Computed values

Compound & Symmetry & System & Method & Remark & Result & experiment \\
\hline
tetragonal VFe & P4/mmm & - & r²SCAN & doubtful & density of states within about 0.2 eV of the Fermi energy 0.859 states/eV per atom; average electron speed at the Fermi level 3.683 10⁵ m/s; degree of spin polarisation around E_F 24.14 %; largest single-site spin moment (m_max) 2.494 μB & VFe (Pm-3m): ordered moment = 0.9 μB (for Fe, ordered alloy, sublattice average, slight atomic disorder, neutron diffraction) \\
TaCuB & Cmcm & at 8 GPa & PBEsol & - & density of states within about 0.2 eV of the Fermi energy 0.348 states/eV per atom & - \\
orthorhombic Mo2IrCo5 & Amm2 & - & mBEEF & - & density of states within about 0.2 eV of the Fermi energy 0.562 states/eV per atom; degree of spin polarisation around E_F 14.58 %; largest single-site spin moment (m_max) 1.198 μB & - \\
ZrV5 & Cmmm & - & r²SCAN & - & density of states within about 0.2 eV of the Fermi energy 1.704 states/eV per atom & - \\
Sn2C3 & Imma & - & HISS & doubtful: the k-mesh, or the interpolation on it, may be too coarse & density of states within about 0.2 eV of the Fermi energy 0.332 states/eV per atom & - \\
monoclinic Sn2ReS3Se3 & Cm & - & rVV10 & - & density of states within about 0.2 eV of the Fermi energy 0.404 states/eV per atom & - \\
rhombohedral InGa3BBi5 & R3m & - & vdW-DF-cx & - & density of states within about 0.2 eV of the Fermi energy 0.151 states/eV per atom & - \\
rhombohedral RuVO3 & R-3 & - & r²SCAN & - & density of states within about 0.2 eV of the Fermi energy 0.611 states/eV per atom; degree of spin polarisation around E_F 99.87 %; largest single-site spin moment (m_max) 1.527 μB & - \\